Calculated properties

Task: estimate the r²SCAN+rVV10 result for the 57Fe nuclear gamma resonance (NGR) spectrum of C14H14Au2Cl2FeO2 [P-1, No. 2].
Answer: Fe isomer shift δ (vs. α-Fe) 0.40 mm/s, quadrupole splitting ΔEQ of Fe 1.57 mm/s, electric field gradient Vzz at Fe 8.84 ×10²¹ V/m² and (Vxx − Vyy)/Vzz at the Fe site 0.64

Task: estimate the r²SCAN+rVV10 result for Cs2S3 [Cmc2_1, No. 36].
Answer: S–S nearest-neighbor distance 2.09 Å and shortest Cs–S distance 3.40 Å

Q: What does r²SCAN+rVV10 give for C10H22MgO2 [C2/c]?
A: The energy above hull (E_hull) is 246 meV atom⁻¹, the cohesion energy is 4.10 eV/atom and the ρ is 1.16 g/cm^3.

Task: estimate the r²SCAN+U result for Rb2LiPuCl6 [Fm-3m, No. 225].
Answer: abs(m_spin) on Pu (SOC) 4.52 μ_B and total spin magnetization with SOC 4.85 μB per formula unit

Q: What does r2SCAN meta-GGA give for Y2ScAuO [P4/mmm, No. 123]?
A: The wavelength of the dip in reflectivity is 630 nm and the reflectance at the dip minimum is 48 %.

Task: estimate the r2SCAN meta-GGA result for KRhP4O12 [C2/m].
Answer: conduction-band density-of-states effective mass 12 mₑ, effective conduction band density of states (300 K) 9.9e+20 cm^-3, E_CB2 − E_CB1 0.00 eV, hole effective mass mh* 9.4 mₑ, hole DOS mass mdh 15 mₑ and valence-band effective DOS at 300 K 1.4e+21 cm^-3

Task: estimate the r²SCAN+U shifted to the HSE06 gap result for Ba4CaU3O12 [C2/m].
Answer: calculated energy difference ΔE (absorption onset minus band gap) 0.06 eV, optical absorption edge at 10 μm⁻¹ (direct transitions only) 5.59 eV, α at 589 nm (direct transitions only) 0.89 per μm and ideal solar cell efficiency η (thickness L = 0.5 μm, direct absorption) 21.2 %

Task: estimate the r2SCAN meta-GGA result for La6Mg23Te [Fm-3m].
Answer: K0 40 GPa